DFT results

HSE06 on r2SCAN geometries run on In-Ga-Zn oxide (amorphous, 5:1:6 metal atomic ratio), In atom (with a share of the trapped electrons; neighbours O at 2.16, 2.18 and 2.21 Å; nearest metal Zn at 3.06 Å; 2.33 Å from the defect) at an O vacancy holding two H (charge 0; as one H on metal and a hydroxyl; the missing O was bonded to 2 In and 1 Ga; nearest metals Ga at 1.9 Å, In at 2.3 Å, In at 2.5 Å, Zn at 3.2 Å and Zn at 3.8 Å) (remark: such values missed their lab check, which had only other elements; a learned potential made the glass; it may ionize in a larger cell) finished: quadrupole coupling C_Q of ¹¹⁵In = -271 MHz, field-gradient asymmetry η = 0.52
LAK on r2SCAN geometries run on amorphous InZnO_x (In/Zn = 5/1), In atom (with a share of the trapped electrons; neighbours O at 2.19, 2.24, 2.28 and 2.38 Å; nearest metal In at 2.81 Å; 2.91 Å from the defect) at interstitial H (charge -1; as a hydroxyl; nearest metals Zn at 2.4 Å, In at 2.6 Å, In at 2.9 Å, In at 3.0 Å and In at 3.0 Å) (remark: such values missed their lab check, which had only other elements; a learned potential made the glass; the structure isn't a minimum in HSE06; it may ionize in a larger cell; metals trap two of the electrons, and in HSE06 such forms are almost never as stable as charge +1; includes a lasting rearrangement of the glass) finished: quadrupole coupling C_Q of ¹¹⁵In = -252 MHz, field-gradient asymmetry η = 0.53
LAK on r2SCAN geometries run on In-Ga-Zn oxide (amorphous, 10:1:1 metal atomic ratio), In atom (bonded to 6 O at 2.09 to 2.35 Å), defect-free, quenched sample 6 (remark: such values missed their lab check, which had only other elements; a learned potential made the glass) finished: quadrupole coupling C_Q of ¹¹⁵In = -179 MHz
LAK on r2SCAN geometries run on amorphous InZnO_x (In/Zn = 2/1), In atom (bonded to 6 O at 2.08 to 2.42 Å), defect-free, quenched sample 5 (remark: such values missed their lab check, which had only other elements; a learned potential made the glass) finished: quadrupole coupling C_Q of ¹¹⁵In = -154 MHz